DFT results

With PBE+D3(BJ), we obtain for Al5AsIn2P2Sb4 (Cm, monoclinic) (remark: doubtful: it includes the strain energy of another functional's geometry) an energy of mixing ΔE_mix (reference states: In2Al5AsSb6 and In2Al5AsP6, both in space group P1) of 36.74 meV per atom.